DD-RSH-CAM run on hexagonal La2O3 (space group P-3m1), Gd on La's site (remark: r2SCAN misplaces the host's 4f levels; the host's gap may be too wide; the carriers may be the host's own) finished: (0/−) acceptor level above the valence band = 5.68 eV, (0/−) acceptor level below the conduction band = 0.60 eV
r2SCAN + dilute-defect thermodynamics run on Zr2Si (space group I4/mcm), Si-on-Zr antisite (remark: not checked against measurements; uses lower magnetic states in which it wasn't relaxed) finished: effective formation energy at 300 °C in the stoichiometric crystal = 2.51 eV, apparent activation energy of defect formation at 300 °C for a 0.2 at.% Si excess = 0.00 eV, apparent activation energy of defect formation at 300 °C for a 0.2 at.% Zr excess = 5.98 eV
ωB97M-V//ωB97X-D3(BJ) run on NH2⁺ + WCl2 + 2e⁻ fragmentation channel of gas-phase WCl2(NH2) under electron impact (remark: not checked against measurements; a ground state's spin is unsure) finished: 0 K thermochemical threshold energy = 15.39 eV
r2SCAN + one-dimensional multiphonon theory with HSE06 coupling run on beta-Si3N4, Se at the N position, at the N site with 3 Si neighbors (average distance 1.73 Å), spin moment 0 μB in the +1 charge state and 1 μB in the 0 charge state, with the +1 charge state in a metastable structure (remark: one charge is never the lowest (negative U); one vibration describes it poorly; from an extrapolated curve; near or past the s-wave limit, so it only shows fast capture; such values missed their lab check badly, and real capture can be far faster) finished: σn(T = 300 K) for direct multiphonon capture of an electron at a defect of charge +1 = 2.6e-13 cm²
r2SCAN run on amorphous phase of In-Ga-Zn-O with 1:4:1 cation stoichiometry, Ga atom (bonded to 5 O at 1.84 to 2.03 Å), melt-quench model no. 1, without defects (remark: such values missed their lab check; a learned potential made the glass) finished: ⁷¹Ga C_Q = -20.5 MHz, quadrupolar asymmetry parameter ηQ = 0.28
ωB97M(2)//PBE0-D3(BJ) run on gas-phase reaction Ni(CO)3(PEt3) → Ni(CO)2(PEt3) + CO (remark: this method missed its lab check) finished: ΔH_diss(298 K) of the bond = 169.5 kJ mol⁻¹
optB88-vdW//r2SCAN+rVV10 run on amorphous HfO2 with 6.7 OH per nm², reaction MoCl5 → MoCl4* + Cl* at a full inhibitor layer of butanethiol (bound by BuSH + OH* → C4H9S* + H2O; 3.3 per nm²), 1.19 nm² cell (remark: not checked against measurements; from a constrained structure, not a true saddle; one patch of a glass that a learned potential made) finished: apparent barrier (transition state vs. separated reactants) = -0.42 eV, surface reaction barrier starting from the adsorbed state = 1.24 eV, change in transition-state energy due to the inhibitor (inhibited − uninhibited, most favorable site on each) = 1.94 eV
LAK on r2SCAN geometries run on amorphous phase of In-Ga-Zn-O with 4:1:1 cation stoichiometry, O atom (bonded to 2 In and 2 Zn; 2.65 Å from the defect) at an O vacancy holding two H (charge +2; as one H on metal and a hydroxyl; the missing O was bonded to 3 In and 1 Zn; nearest metals Zn at 1.9 Å, In at 2.1 Å, In at 2.2 Å, In at 2.4 Å and In at 3.6 Å) (remark: such values missed their lab check; a learned potential made the glass) finished: ¹⁷O QCC (C_Q) = 2.28 MHz